DFT results

With DFT (r2SCAN), we obtain for CoBe6 (R-3) a site magnetic moment (max.) of 1.40 μB, a magnetization of 0.00 T, an absolute value of the spin polarization at E_F of 0.00 % and an energy change from FM to the most stable non-FM ordering of -10 meV per magnetic atom.
Calculations on CuTi3 (Pm-3n) with DFT (r2SCAN) (remark: the magnetic order is undecided) yield a site magnetic moment (max.) of 0.30 μB, a magnetization of 0.00 T, an absolute value of the spin polarization at E_F of 0.00 % and an energy change from FM to the most stable non-FM ordering of -4 meV per magnetic atom.
With r²SCAN+U, we obtain for Cs4FeRuO6 (Amm2) (remark: the magnetic order is undecided) a site magnetic moment (max.) of 3.55 μB, a magnetization of 0.25 T and an energy change from FM to the most stable non-FM ordering of 0.0 meV per magnetic atom.
Calculations on CoMnW2B2 (Pmn21) with DFT (r2SCAN) yield a site magnetic moment (max.) of 2.04 μB, a magnetization of 0.00 T, an absolute value of the spin polarization at E_F of 0.00 % and an energy change from FM to the most stable non-FM ordering of -13 meV per magnetic atom.
With r²SCAN+U, we obtain for V2Si2O7 (P-31m) a site magnetic moment (max.) of 1.48 μB, a magnetization of 0.00 T and an energy change from FM to the most stable non-FM ordering of -110 meV per magnetic atom.
With r²SCAN+U, we obtain for Ti2CrAl2O8 (Pc) (remark: the magnetic order is undecided) a site magnetic moment (max.) of 2.41 μB, a magnetization of 0.19 T and an energy change from FM to the most stable non-FM ordering of -2 meV per magnetic atom.
Calculations on MoSmO3 (Pnma) with DFT (r2SCAN) (remark: 4f moments left out) yield a site magnetic moment (max.) of 1.50 μB, a magnetization of 0.00 T and an energy change from FM to the most stable non-FM ordering of -169 meV per magnetic atom.
Calculations on AlCrMoB2 (Cmcm) with DFT (r2SCAN) yield a site magnetic moment (max.) of 1.46 μB, a magnetization of 0.00 T, an absolute value of the spin polarization at E_F of 0.00 % and an energy change from FM to the most stable non-FM ordering of -77.9 meV per magnetic atom.
Calculations on Ba2SrCoO6 (P-1) with r²SCAN+U yield a site magnetic moment (max.) of 2.94 μB, a magnetization of 0.00 T and an energy change from FM to the most stable non-FM ordering of -5 meV per magnetic atom.
Calculations on NbUO5 (C2/m) with DFT (r2SCAN) yield a site magnetic moment (max.) of 0.83 μB, a magnetization of 0.00 T and an energy change from FM to the most stable non-FM ordering of -2.3 meV per magnetic atom.
With DFT (r2SCAN), we obtain for Ti2AgGdO6 (Pmn21) (remark: the magnetic order is undecided) a site magnetic moment (max.) of 6.87 μB, a magnetization of 0.72 T and an energy change from FM to the most stable non-FM ordering of 0.0 meV per magnetic atom.
Calculations on Al2MnSb2Te (P3m1) with r²SCAN+rVV10 yield a site magnetic moment (max.) of 4.34 μB, a magnetization of 0.00 T and an energy change from FM to the most stable non-FM ordering of -60 meV per magnetic atom.
Calculations on Fe23Hf6 (Fm-3m) with DFT (r2SCAN) yield a site magnetic moment (max.) of 2.76 μB, a magnetization of 1.49 T, an absolute value of the spin polarization at E_F of 28 % and an energy change from FM to the most stable non-FM ordering of 62 meV per magnetic atom.
Calculations on β-CrPO4 (Cmcm) with r²SCAN+U yield a site magnetic moment (max.) of 2.41 μB, a magnetization of 0.00 T and an energy change from FM to the most stable non-FM ordering of -8 meV per magnetic atom. In the lab, it shows an ordered moment of 2.5 μB (β, CrVO4 type, for Cr, neutron diffraction).
Calculations on V3CrSr4O12 (Cmmm) with r²SCAN+U yield a site magnetic moment (max.) of 2.28 μB, a magnetization of 0.00 T and an energy change from FM to the most stable non-FM ordering of -32 meV per magnetic atom.
With r²SCAN+U, we obtain for CrPdF5 (C2/c) a site magnetic moment (max.) of 2.38 μB, a magnetization of 0.00 T and an energy change from FM to the most stable non-FM ordering of -8 meV per magnetic atom.